Calculated properties

With SCAN+rVV10, we obtain for MgSc2SnSi in Pmc21 (remark: doubtful: it includes the strain energy of another functional's geometry) a mixing enthalpy with respect to P4/mbm MgSc2Sn2 and P4/mbm MgSc2Si2 of 34.61 meV/atom.